First-principles data

wurtz-stannite Li2CdSnS4, chlorine substituting for sulfur (site 2 of 3), 1 out of 16 / PBEsol+D3 / net magnetic moment of the simulation cell (spin only): 1 μB / maximum spin magnetic moment on a single atom: 0.323 μB
Mg2CdHgTe4 in Pm, neutral magnesium vacancy defect (site 2 of 2), 32 atoms per supercell / r2SCAN (remark: doubtful: the moment doesn't fit the electron count, so bands are partly filled on this k-mesh) / net magnetic moment of the simulation cell (spin only): 1.245 μB / maximum spin magnetic moment on a single atom: 0.120 μB
ZrSe2 in P21/c, niobium substituting for zirconium, 6.25% Nb substitution / r2SCAN / net magnetic moment of the simulation cell (spin only): 1 μB / maximum spin magnetic moment on a single atom: 0.650 μB
Mg3MnO4 in C2/m, neutral O vacancy (next to 5 Mg and 1 Mn), 32-atom cell / PBE / net magnetic moment of the simulation cell (spin only): 0.000 μB / maximum spin magnetic moment on a single atom: 4.369 μB
β-Ge3N4 in P63/m, Bi substituting for Ge, 1 in 12 / mBJ (remark: doubtful) / net magnetic moment of the simulation cell (spin only): 1 μB
Mn2NiO3 in P-3m1, neutral O interstitial, 48-atom cell / PBE / net magnetic moment of the simulation cell (spin only): 2 μB
hexagonal ZnTiO3, bismuth substituting for titanium, 1 out of 8 / r2SCAN / net magnetic moment of the simulation cell (spin only): 1 μB / maximum spin magnetic moment on a single atom: 0.155 μB
SnSi3O8 in C2, In substituting for Si (site 1 of 2), 1 in 6 / PBEsol / net magnetic moment of the simulation cell (spin only): 1 μB / maximum spin magnetic moment on a single atom: 0.134 μB